First-principles data

HSE06 predicts that YMn₂GaZr₂N₆ (Cm, no. 8) has an energy of formation of -1.12 eV per atom. r2SCAN predicts that AgClF (P41) has an energy of formation of -0.89 eV per atom. r2SCAN predicts that lanthanum(III) oxide (Pbcn, no. 60) has an energy of formation of -3.63 eV per atom. Experiment gives La2O3 (P-3m1) a formation enthalpy of -1790 kJ/mol (298 K). r2SCAN gives SrNb2O5 (I-4m2) an energy of formation of -2.98 eV per atom. r2SCAN+U predicts that Li₃Fe₂SbO₆ (Cm, no. 8) has an energy of formation of -1.88 eV per atom. r2SCAN predicts that Y3WN5 (P3121) has an energy of formation of -1.45 eV per atom. r2SCAN+U+rVV10 predicts that CrMoF₇ (C2, no. 5) has an energy of formation of -2.84 eV per atom. r2SCAN predicts that (CO2)3(Cl2) (R-3c) has an energy of formation of -1.10 eV per atom.